{"formula": "In2C3N6", "sg": "C2/m, No. 12", "case": "-1.5% [100] uniaxial strain", "xc": "HSE06 hybrid DFT", "volume per atom [Å^3/atom]": 11.6}
{"formula": "ordered Sc0.5Ga0.25Al0.25N", "sg": "P3m1, No. 156", "xc": "HSE06 hybrid DFT", "E_f [eV atom⁻¹]": -1.35}
{"formula": "Ga3Al2As4Sb", "sg": "R3m", "xc": "PET-OMat-S (machine-learned potential)", "volume per atom [Å^3/atom]": 24.9}
{"formula": "MgZnS2", "sg": "I-42d", "case": "+1% uniaxial strain along [110]", "xc": "PET-OMat-S (machine-learned potential)", "lowest zone-centre optic mode frequency (negative when imaginary) [cm⁻¹]": 98.12}
{"formula": "FeAu7", "sg": "Fm-3m, No. 225", "xc": "EAM (force field)", "remark": "not the ground state; without LO-TO splitting", "maximum zone-center phonon frequency (no LO-TO splitting) [cm⁻¹]": 175}
{"formula": "Mg2SeTe", "sg": "P4/mmm", "xc": "DD-PBE0", "calculated energy gap [eV]": 1.40}
{"formula": "NaAgS", "sg": "F-43m, No. 216", "xc": "mBEEF", "conduction-band effective mass [mₑ]": 0.17}
{"formula": "CsRb3TeHI", "sg": "Imm2, No. 44", "xc": "r2SCAN meta-GGA", "E_f [eV atom⁻¹]": -1.11}